Computed values

Calculations on Ni in bcc Mo at the Σ = 3 symmetric tilt boundary, GB plane (111), rotation axis [1-10] (replacing the least crowded molybdenum atom, one solute atom for every 0.69 nm²) with DFT (r2SCAN) (remark: this method missed its lab check) yield an E_seg vs. substitutional solute in bulk Mo (E_seg < 0: segregation favored) of -0.62 eV.